First-principles data

| crystal | system | theory | remark | result |
|---|---|---|---|---|
| isolated Sc atom on free-standing monolayer octahedral (1T) PtSe2 with one Pt site vacant | adatom binding site reached from the lower side | r2SCAN+rVV10 | this method missed its lab check; the atom pulls one of the sheet's from its place | height relative to the layer mid-plane (negative below) -1.41 Å |
| one Ca atom on free-standing monolayer 1T-HfSe2 with one Se vacancy in the upper face | where it lands from below | r2SCAN+rVV10 | this method missed its lab check | height relative to the layer mid-plane (negative below) -3.05 Å |
| single Cs atom on unsupported 1H-phase MoSe2 monolayer with one substitutional O at an upper-face Se site | adsorbed from above | r2SCAN+rVV10 | this method missed its lab check | height relative to the layer mid-plane (negative below) 3.86 Å |
| single Nb atom on unsupported 1H-phase WSe2 monolayer with one substitutional O at an upper-face Se site | at the minimum-energy position | r2SCAN+rVV10 | at its deepest site the atom has taken the place of one W, which it pushed off; a lower state that displaces an atom of the sheet isn't counted | height relative to the layer mid-plane (negative below) 0.48 Å; Bader effective charge of Nb, positive for electron loss 1.48 e; Hirshfeld spin moment of Nb 0.12 μB; net spin moment 1 μB; minimum Nb–O separation 2.01 Å; minimum Nb–Se separation 2.52 Å |
| one Zn atom on substrate-free monolayer 1H-WSe2 with a W-centred vacancy including three of its first-shell Se atoms (cut from the top face) | saddle-point geometry for through-sheet diffusion | r2SCAN+rVV10 | - | height relative to the layer mid-plane (negative below) -0.35 Å; Bader effective charge of Zn, positive for electron loss 0.58 e; Hirshfeld spin moment of Zn 0.00 μB; net spin moment 0.0 μB; minimum Zn–Se separation 2.33 Å; sheet distortion energy (E_dist) 1.08 eV |
| one Sc atom on a substrate-free 1H-MoTe2 single layer with an isolated Te vacancy in the upper atomic plane of Te | saddle-point geometry for through-sheet diffusion | r2SCAN+rVV10 | - | height relative to the layer mid-plane (negative below) -2.36 Å; Bader effective charge of Sc, positive for electron loss 1.47 e; Hirshfeld spin moment of Sc 0.06 μB; net spin moment 1 μB; minimum Sc–Te separation 2.60 Å; minimum Sc–Mo separation 2.73 Å |